Computed values

1. O⁺ elimination from ReO3Cl⁺ in vacuum to yield ReO2Cl: ωB97M-V//ωB97X-D3(BJ) (remark: not checked against measurements) energy change on dissociation at 0 K 7.51 eV
2. gas-phase dissociation GeH(NMe2)2⁺ → GeH(NMe2)⁺ + NMe2: ωB97M-V//ωB97X-D3(BJ) (remark: not checked against measurements) energy change on dissociation at 0 K 3.68 eV
3. H⁺ elimination from PO2H⁺ in vacuum to yield PO2: ωB97M-V//ωB97X-D3(BJ) (remark: not checked against measurements) energy change on dissociation at 0 K 4.56 eV
4. reaction CuFCl⁺(g) → CuCl⁺(g) + F(g): ωB97M-V//ωB97X-D3(BJ) (remark: not checked against measurements; a ground state's spin is unsure) energy change on dissociation at 0 K 1.71 eV
5. dissociation of NO⁺ into N and O⁺ in the gas phase: ωB97M-V//ωB97X-D3(BJ) (remark: not checked against measurements; unsure, as CCSD(T) disagrees) energy change on dissociation at 0 K 11.00 eV
6. the gas-phase dissociation SiH3(NCO)⁺ → SiH3⁺ + NCO: ωB97M-V//ωB97X-D3(BJ) (remark: not checked against measurements) energy change on dissociation at 0 K 2.18 eV
7. the gas-phase dissociation Rh(EtCp)(cod)⁻ → Rh(EtCp)⁻ + cod, cod: 1,5-cyclooctadiene: ωB97M-V//ωB97X-D3(BJ) (remark: not checked against measurements; the ion is at best metastable) energy change on dissociation at 0 K 2.67 eV
8. gas-phase dissociation SiMe2(iBu)⁻ → SiMe2⁻ + iBu: ωB97M-V//ωB97X-D3(BJ) (remark: not checked against measurements) energy change on dissociation at 0 K 3.15 eV
9. H⁺ elimination from HfH3⁺ in vacuum to yield HfH2: ωB97M-V//ωB97X-D3(BJ) (remark: not checked against measurements; spin-contaminated) energy change on dissociation at 0 K 9.29 eV
10. Br⁺ elimination from NHBr2⁺ in vacuum to yield NHBr: ωB97M-V//ωB97X-D3(BJ) (remark: not checked against measurements) energy change on dissociation at 0 K 4.16 eV
11. the gas-phase dissociation GaH2(NHMe)⁺ → GaH2 + NHMe⁺ (rearranged): ωB97M-V//ωB97X-D3(BJ) (remark: not checked against measurements) energy change on dissociation at 0 K 1.22 eV
12. gas-phase dissociation GaMe(O2CH)⁺ → GaMe⁺ + O2CH: ωB97M-V//ωB97X-D3(BJ) (remark: not checked against measurements) energy change on dissociation at 0 K 4.30 eV
13. the gas-phase dissociation AsH(vinyl)⁺ → AsH⁺ + C2H3: ωB97M-V//ωB97X-D3(BJ) (remark: not checked against measurements) energy change on dissociation at 0 K 4.37 eV
14. the gas-phase dissociation SnMe(OMe)⁻ → SnMe + OCH3⁻: ωB97M-V//ωB97X-D3(BJ) (remark: not checked against measurements) energy change on dissociation at 0 K 2.51 eV
15. bond cleavage in gaseous Ir(O)H2⁻ yielding IrH2⁻ and a neutral O atom: ωB97M-V//ωB97X-D3(BJ) (remark: not checked against measurements; a ground state's spin is unsure) energy change on dissociation at 0 K 5.84 eV
16. gas-phase dissociation InH(OMe)2⁺ (rearranged) → InH(OMe)⁺ + OCH3: ωB97M-V//ωB97X-D3(BJ) (remark: not checked against measurements) energy change on dissociation at 0 K 1.82 eV
17. gas-phase dissociation Ga(C5Me5)Me2⁺ (rearranged) → Ga(C5Me5)Me⁺ + CH3: ωB97M-V//ωB97X-D3(BJ) (remark: not checked against measurements) energy change on dissociation at 0 K 1.09 eV
18. gas-phase dissociation HfF2(NMe2)2⁺ → HfF(NMe2)2 + F⁺: ωB97M-V//ωB97X-D3(BJ) (remark: not checked against measurements) energy change on dissociation at 0 K 16.68 eV
19. gas-phase dissociation Nb(NtBu)(OH)⁻ → Nb(OH)⁻ + NtBu: ωB97M-V//ωB97X-D3(BJ) (remark: not checked against measurements; a ground state's spin is unsure) energy change on dissociation at 0 K 5.35 eV
20. gas-phase dissociation Ga(Me-amd)⁺ → Ga⁺ + Me-amd, Me-amd: N,N'-dimethylacetamidinato: ωB97M-V//ωB97X-D3(BJ) (remark: not checked against measurements) energy change on dissociation at 0 K 2.20 eV
21. gas-phase dissociation SeMe(SiH3)⁻ (in loosely held pieces) → SeMe + SiH3⁻: ωB97M-V//ωB97X-D3(BJ) (remark: not checked against measurements) energy change on dissociation at 0 K 1.69 eV
22. the gas-phase dissociation HfH2Cl⁻ → HfHCl⁻ + H: ωB97M-V//ωB97X-D3(BJ) (remark: not checked against measurements; spin-contaminated) energy change on dissociation at 0 K 2.94 eV
23. bond cleavage in gaseous RuFCl2⁻ yielding RuCl2⁻ and a neutral F atom: ωB97M-V//ωB97X-D3(BJ) (remark: not checked against measurements) energy change on dissociation at 0 K 4.09 eV
24. gas-phase dissociation SiF(NMe2)2⁺ → Si(NMe2)2 + F⁺: ωB97M-V//ωB97X-D3(BJ) (remark: not checked against measurements) energy change on dissociation at 0 K 16.23 eV